Q: What does ωB97M-V//r2SCAN+rVV10 give for the reaction O-H* + Hf(MeCp)2Me2 → O-Hf(MeCp)2Me* + CH4 (Hf(MeCp)2Me2 = dimethylbis(methylcyclopentadienyl)hafnium) at a full inhibitor layer of butanethiol (bound by BuSH + OH* → C4H9S* + H2O; 3.3 per nm²) on a-HfO2 slab with 6.7 surface OH per nm² (1.19 nm² supercell) (remark: not checked against measurements; a surface atom is drawn up, over an unknown barrier; one patch of a glass that a learned potential made)?
A: The energy of the adsorbed products relative to the separated reactants is -0.55 eV and the overall energy change of reaction from isolated reactants to isolated products is -0.88 eV.

Q: What does RPBE//rev-vdW-DF2 give for the surface reaction CH3C(CH)O_ads → CH3C(C)O_ads + H_ads on single-crystal Rh(111) (remark: not checked against measurements)?
A: The ΔE_rxn (species adsorbed separately) is 0.16 eV.

Task: estimate the RPBE//r2SCAN+rVV10 result for the etch step *TiCl3 + *Cl → TiCl4(g) (the Ti is an adatom, and takes Cl from the terrace) on Ti(0001) with 5.1 Cl/nm² on the terrace (1.19 nm² surface cell) (remark: not checked against measurements; its electronic state is in doubt; r2SCAN+rVV10's magnetism here may be an artefact).
Answer: ΔE_rxn (to separated products) 2.99 eV, ΔE_rxn (to adsorbed products) 0.19 eV and energy of the desorbed gaseous product relative to its adsorbed state 2.79 eV

Task: estimate the RPBE//rev-vdW-DF2 result for the surface reaction CFO_ads → CF_ads + O_ads on single-crystal Mo(110) (remark: not checked against measurements).
Answer: ΔE_rxn (species adsorbed separately) -1.55 eV

Q: What does r2SCAN+rVV10 give for the reaction Si-CH3 + HCl → Si-Cl + CH4 of one molecule with one Si-CH3 bond in methyl-terminated OSG (SiCOH) with Me/Si ≈ 0.67 (Si27C18O45H54 cell) (for one representative 1.84 Å Si–C bond, attacked Si coordinated by 3 O and 1 C, leaving C by 3 H and 1 Si, at 111°, 111° and 111° to the breaking bond) (remark: this method missed its lab check on reaction energies; the glass is a bond-switching model)?
A: The reaction energy ΔE (from the isolated molecule and bare glass, byproduct released as gas, negative if favorable) is -1.07 eV.

Task: estimate the r2SCAN+rVV10 result for the reaction Zr(NMe2)4 → C8H23N4Zr* + H* (by C-H scission; Zr(NMe2)4 = tetrakis(dimethylamido)zirconium) on bare Ru(0001) (1.01 nm² cell) (remark: not checked against measurements).
Answer: energy of the adsorbed products relative to the separated reactants -4.61 eV

Task: estimate the r2SCAN+rVV10//rev-vdW-DF2 result for the elementary step CH2C* → CHC* + H* on the Ni-terminated (100) surface of δ-Ni2Si (axes b < a < c) (remark: not checked against measurements).
Answer: ΔE_rxn (species adsorbed separately) 0.65 eV

Task: estimate the rev-vdW-DF2 result for the surface dissociation step SiC(ad) → C(ad) + Si(ad) on NiAl(110), Al/Ni termination (remark: not checked against measurements).
Answer: ΔE_rxn (species adsorbed separately) -0.05 eV

Q: What does optB88-vdW//r2SCAN+rVV10 give for the reaction W(CO)6 → W(CO)5* + CO at a full inhibitor layer of (dimethylamino)trimethylsilane (bound by SiMe3(NMe2) + H* → SiC3H9* + C2H7N; 2.8 per nm²) on a-SiO2 slab with 4.1 surface OH per nm² (1.45 nm² supercell) (remark: not checked against measurements; one patch of a glass that a learned potential made; the slab has a lower form)?
A: The energy of the adsorbed products relative to the separated reactants is 1.02 eV and the overall energy change of reaction from isolated reactants to isolated products is 1.14 eV.

Task: estimate the ωB97M-V//r2SCAN+rVV10 result for the reaction OH* + BuPO3H2 → O2P(OH)Bu* + H2O (BuPO3H2 = butylphosphonic acid) on a-Ta2O5 slab with 4.7 surface OH per nm² (1.27 nm² supercell) (remark: not checked against measurements; one patch of a glass that a learned potential made; the slab has a lower form).
Answer: energy of the adsorbed products relative to the separated reactants -2.23 eV, overall energy change of reaction from isolated reactants to isolated products -0.93 eV and energy cost of desorbing the volatile by-product 1.30 eV

Q: What does rev-vdW-DF2 give for the reaction Ta((CH3)3CN)(NH2)* → Ta(NH2)* + (CH3)3CN* on N-terminated ε-TaN(10-11) (remark: this method puts whole depositions too far uphill)?
A: The ΔE_rxn (species adsorbed separately) is 0.22 eV.

Task: estimate the RPBE//rev-vdW-DF2 result for the surface reaction CH2NCHC(CH2)O_ads → CH2C(O)CHNCH_ads + H_ads on single-crystal Cu(111) (remark: not checked against measurements).
Answer: ΔE_rxn (species adsorbed separately) 0.74 eV

Q: What does rev-vdW-DF2 give for the CCHCHCO + O → CCCHCO + OH reaction with all species adsorbed on W(110) (remark: not checked against measurements)?
A: The ΔE_rxn (species adsorbed separately) is 1.31 eV.

Q: What does PBE0-D3(BJ) on r2SCAN+rVV10 geometries give for the reaction Ta-N + H2O → Ta-OH + H-N of one molecule with one Ta-N bond in Ta3N5 glass (lowest located in a site search for this bond type) (remark: the same calculation in r2SCAN+rVV10 missed its lab check on reaction energies; a learned potential made the glass; the search is unsure in glasses with a metal; the attacked bond doesn't fully break)?
A: The reaction energy ΔE referenced to the isolated molecule and the bare glass, negative if favorable is -1.50 eV.

Task: estimate the r2SCAN on r2SCAN+rVV10 geometries result for the reaction B-N + H2O → B-OH + H-N of one molecule with one B-N bond in H-containing amorphous SiBCN (8 at.% H, simulated as Si28B24N54C8H10) (local geometry of one bond chosen for a low-lying saddle point: length 1.46 Å, target B attached to 2 N and 1 C, departing N attached to 1 B and 2 Si at 109° and 114° relative to the bond) (remark: the same calculation in r2SCAN+rVV10 missed its lab check on reaction energies; the glass is a bond-switching model; this glass's gap and easiest reactions may be those of defects; the attacked bond doesn't fully break).
Answer: reaction energy ΔE referenced to the isolated molecule and the bare glass, negative if favorable -0.75 eV

Q: What does ωB97M-V//r2SCAN+rVV10 with a CCSD(T) cluster correction give for the etch step (*Si)3SiH + F2(g) → (*Si)3SiF + HF(g) (F2 replacing H) on Si(111), with one H on each top Si atom (1.15 nm² cell) (remark: not checked against measurements)?
A: The ΔEr from isolated reactants to desorbed products is -6.75 eV, the energy of the adsorbed products relative to the separated reactants, before desorption is -6.86 eV and the energy of the desorbed gaseous product relative to its adsorbed state is 0.11 eV.